At the r2SCAN+U level, tetragonal LaAcCuO4 [#107] shows an enthalpy of formation of -2.9 eV per atom.
At the r2SCAN+rVV10 level, monoclinic Rb2Na2PaSe4 [#12] shows an enthalpy of formation of -1.5 eV per atom.
According to r2SCAN meta-GGA, tetragonal Sr2La2CuTi3O12 [#123] has an enthalpy of formation of -3.2 eV per atom.
At the r2SCAN meta-GGA level, hexagonal AcPd2Al3 [#191] shows an enthalpy of formation of -0.8 eV per atom.
At the r2SCAN meta-GGA level, tetragonal MoNi12Sb3 [#123] shows an enthalpy of formation of 0.0 eV per atom.
At the r2SCAN meta-GGA level, tetragonal Nb2PdCu [#123] shows an enthalpy of formation of -0.1 eV per atom.
At the r2SCAN+rVV10 level, MnN4H8Cl2 [C2/m] shows an enthalpy of formation of -0.5 eV per atom.
According to r2SCAN+U, monoclinic La5NiFe4O15 [#12] has an enthalpy of formation of -2.8 eV per atom.